First-principles data

HSE06 run on SrMgSi (space group Pnma), -1% uniaxial strain along [100] finished: calculated min. direct gap = 0.357 eV, energy difference ΔE with respect to the unstrained lattice = 0.823 meV/atom, σ (uniaxial, tension positive) = -1.011 GPa
HSE12s run on Mg6 Se5 Te1 (space group #12) finished: calculated min. direct gap = 1.759 eV